r2SCAN+U+rVV10 predicts that MnCdNa2Br6 (R3) has a formation energy of -1.37 eV per atom.
DFT (r2SCAN) predicts that SnAu3Ba3 (C2/m) has a formation energy of -0.74 eV per atom.
DFT (r2SCAN) predicts that Os3GdO9 (P21/m) has a formation energy of -1.64 eV per atom.
r2SCAN+U predicts that NpCs4Br7 (C2/m) has a formation energy of -2.01 eV per atom.
DFT (r2SCAN) predicts that AlGa2Co (Cmcm) has a formation energy of -0.18 eV per atom.
DFT (r2SCAN) predicts that AuMgAs (F-43m) has a formation energy of -0.44 eV per atom.
DFT (r2SCAN) predicts that Y3In (Immm) has a formation energy of -0.33 eV per atom.
r2SCAN+U predicts that CsUCl4 (C2/c) has a formation energy of -2.25 eV per atom.
DFT (r2SCAN) predicts that ZnLa2SrO5 (I4/mcm) has a formation energy of -3.04 eV per atom.
DFT (r2SCAN) gives Zr3RhS6 (R-3) a formation energy of -1.57 eV per atom.
r2SCAN+rVV10 predicts that PuOCl4 (I4/m) has a formation energy of -1.68 eV per atom.
DFT (r2SCAN) gives VCuO3 (Cm) a formation energy of -1.87 eV per atom.
r2SCAN+rVV10 gives Cs2GeSe3 (C2/m) a formation energy of -1.07 eV per atom.
r2SCAN+U+rVV10 gives VCuCsCl6 (C2) a formation energy of -1.42 eV per atom.
DFT (r2SCAN) gives ZrPuSr2N4 (P2/m) a formation energy of -1.43 eV per atom.
DFT (r2SCAN) gives ZnTi3Zr (Cmcm) a formation energy of -0.08 eV per atom.
DFT (r2SCAN) predicts that KInF4 (Pnma) has a formation energy of -2.94 eV per atom.
DFT (r2SCAN) predicts that Ca6AgGa5 (Cmmm) has a formation energy of -0.45 eV per atom.
DFT (r2SCAN) predicts that Sc2Fe2C3 (C2/m) has a formation energy of -0.29 eV per atom.
r2SCAN+rVV10 predicts that Sn2ULi3Te6 (C2/m) has a formation energy of -0.76 eV per atom.
DFT (r2SCAN) predicts that Al3CuTi6 (P21/m) has a formation energy of -0.29 eV per atom.
DFT (r2SCAN) gives Ga4Au3IrLa2 (P-4m2) a formation energy of -0.74 eV per atom.
DFT (r2SCAN) gives CrW8 (I4/mmm) a formation energy of 0.07 eV per atom.
r2SCAN+rVV10 gives Na2LiHgCl5 (Cmc21) a formation energy of -1.66 eV per atom.